First-principles data

| compound | symmetry | case | functional | remark | result |
|---|---|---|---|---|---|
| Cu$_{2}$ZnSiS$_{3}$Se(010) slab | Cm, no. 8 | 14.8 Å film | SCAN+rVV10 | - | E$_{vac}$ − E$_{CBM}$ 3.99 eV |
| Ca$_{3}$Pd$_{2}$As$_{4}$(110) slab | C2/m, no. 12 | 8.1 Å film | HSE12s+SOC | doubtful: it includes the strain energy of another functional's geometry | surface energy σ 0.73 J m-2 |
| Sc$_{10}$Ge$_{3}$Te$_{3}$ | P31m, no. 157 | - | PBEsol | - | density of electronic states g(E) within roughly 0.4 eV on either side of the Fermi level 0.791 states/eV per atom |
| YAu$_{2}$Si$_{2}$ | I4/mmm, no. 139 | $\mathrm{Ge_{Si}}$ center, 1 in 10 | PBEsol | - | ΔE$_{sub}$ 0.29 eV |
| MnFe$_{4}$Ni(010) slab | Amm2, no. 38 | 7.1 Å film | HSE06 | doubtful: it includes the strain energy of another functional's geometry | surface energy σ 1.72 J m-2 |
| Pd$_{3}$Tl$_{2}$SeS | R3m, no. 160 | - | LDA | - | density of electronic states g(E) within roughly 0.4 eV on either side of the Fermi level 0.547 states/eV per atom |
| Pt$_{5}$NiCu$_{4}$ | P4/mmm, no. 123 | - | PBEsol | - | enthalpy of formation -0.11 eV/atom |
| AsP | P3m1 | neutral P vacancy, 36-atom cell | rVV10 | - | density of electronic states g(E) within roughly 0.4 eV on either side of the Fermi level 0.221 states/eV per atom |